compound  space group  case  method  remark  result
AsHfMo  P31m  neutral $\mathrm{O_{i}}$, 27-atom cell, from the pure elements  DFT-HSE06  doubtful: it includes the strain energy of another functional's geometry  ΔE$_f$ -1.30 eV
CaNi$_8$  I4/mmm  neutral $\mathrm{V_{Ni}}$ (next to 1 Ca and 11 Ni), 27-atom cell, Ca-rich  DFT-PBEsol  -  ΔE$_f$ 1.16 eV
Al$_3$Mo$_2$Zn$_9$  P-3m1  neutral $\mathrm{V_{Zn}}$ (next to 2 Mo and 8 Zn), 42-atom cell  r2SCAN+rVV10  -  density of states within about 0.4 eV of the Fermi energy 0.209 states/eV per atom
AlCoLuNiZr  Pmm2  -  DFT-r2SCAN  -  cell volume per atom 16.6 Å3/atom
Gd$_6$MoO$_{12}$  R-3  -  MVS  -  maximum local spin moment 6.745 Bohr magnetons
Ge$_3$Mg$_3$Pd$_2$Ru  P-62m  -  DFT-HSE06  -  calculated band gap E$_g$ 0.00 eV
(101)-oriented EuFe$_2$Si$_2$ surface  I4/mmm  7.3 Å film  DFT-r2SCAN  -  density of states within about 0.2 eV of the Fermi energy 0.879 states/eV per atom; near-E$_F$ spin polarization 40.22 %; maximum local spin moment 6.375 Bohr magnetons
Ga$_4$In$_2$P$_3$Sb$_3$  P3m1  -  GAM  -  formation energy from the elements -0.09 eV/atom
Pt$_4$RhV$_3$  Amm2  -  DFT-r2SCAN  -  average distance between Pt and its 12 nearest neighbours 2.720 angstrom
AgAs$_3$Ca$_2$Cu$_4$  P-4m2  neutral $\mathrm{V_{Ca}}$, 30-atom cell, from the pure elements  DFT-HSE06  doubtful: it includes the strain energy of another functional's geometry  ΔE$_f$ 3.29 eV
Hf$_5$In$_3$  P4/mmm  -  DFT-HSE06  -  calculated band gap E$_g$ 0.00 eV
V5Cr4Ni  P4/mmm  (101) surface, 8.5 Å film  DFT (LDA)  doubtful: it includes the strain energy of another functional's geometry  surface formation energy 3.51 J m⁻²